DFT results

Pd3Ga (space group Cmcm, orthorhombic) / DFT (r2SCAN) / lightness (L*): 82 / a* coordinate in CIELAB color space: 0.00 / CIELAB b*: 5 / metric chroma C*_ab: 5